DFT results

formula, symmetry, system, theory, result
Ca₇Ag₁₆CuSe₁₆, "Cm, monoclinic", -, HSEsol, calculated band gap 0.00 eV
BaMg₈Al₄, "I4/mmm, tetragonal", -, r2SCAN, density 2.51 g/cm³; energy above competing phases 15 meV/atom; cohesive energy 2.41 eV/atom; states at Fermi level 0.37 per eV per atom
Li₄OCl₂, "I4/mmm, tetragonal", -, an optimally tuned hybrid, calculated band gap 8.29 eV
Lu₁₂Ta₃WO₂₈, "P1, triclinic", -, HSE06, calculated band gap 1.99 eV
LaTi₇Ta₈C₁₆(01-3), "P-1, triclinic", -, r2SCAN, work function 3.35 eV
Nowotny–Juza LiZnN, -, Vac_N⁰ center, r2SCAN, change of the net moment by a vacancy 0.00 μB
Nb₃AsTe₃, "P6₃/m, hexagonal", -, r2SCAN, magnetic moment 0.00 μB/atom
rocksalt TaC(100), "Fm-3m, cubic", slab: large, RPBE, adsorption energy of F by RPBE -1.35 eV
TiPtSi, "Pnma, orthorhombic", "Vac_Pt⁰ center, at the Pt-rich extreme", r2SCAN, formation energy 2.95 eV
Ti2CuIn, P4/mmm, -, r²SCAN+rVV10, bulk modulus 118 GPa
YIr₃Ga₂, "P6/mmm, hexagonal", -, r2SCAN, density 13.08 g/cm³; energy above competing phases 17 meV/atom; cohesive energy 5.90 eV/atom; states at Fermi level 0.48 per eV per atom
In4As3P, Pmm2, As on In's site, the study of a defect in DD-RSH-CAM (with r²SCAN+rVV10's lattice and size correction), "defect's deepest level by DD-RSH-CAM, from the nearer band edge 0.19 eV"